{"formula": "Mg3ZnTe4", "sg": "P1", "xc": "r2SCAN+rVV10", "magnetic moment [μB per atom]": 0.00}
{"formula": "SnV4O12", "sg": "C2", "xc": "r2SCAN", "magnetic moment [μB per atom]": 0.00}
{"formula": "AgCuGeSe3", "sg": "Cc", "xc": "r2SCAN", "magnetic moment [μB per atom]": 0.00}
{"formula": "Pr2Ni5B4", "sg": "C2/m", "xc": "r2SCAN", "remark": "4f moments left out", "magnetic moment [μB per atom]": 0.00}
{"formula": "V6Fe7", "sg": "R-3m", "xc": "r2SCAN", "magnetic moment [μB per atom]": 0.61}
{"formula": "Mg2In2Se5", "sg": "P-3m1", "xc": "r2SCAN+rVV10", "magnetic moment [μB per atom]": 0.00}
{"formula": "CsRe6Se8I3", "sg": "P21/c", "xc": "r2SCAN+rVV10", "magnetic moment [μB per atom]": 0.00}
{"formula": "Sr26MnO27", "sg": "Fm-3m", "xc": "r2SCAN0", "remark": "the magnetic order is undecided", "magnetic moment [μB per atom]": 0.09}
{"formula": "SrTiN2", "sg": "P4/nmm", "xc": "r2SCANh", "magnetic moment [μB per atom]": 0.00}
{"formula": "Nb6PtAu", "sg": "Pm-3", "xc": "r2SCAN", "magnetic moment [μB per atom]": 0.00}
{"formula": "BiSbS3", "sg": "Pnma", "xc": "r2SCAN+rVV10", "magnetic moment [μB per atom]": 0.00}
{"formula": "Be15Ge16SbP32", "sg": "P-4", "xc": "r2SCAN", "magnetic moment [μB per atom]": 0.00}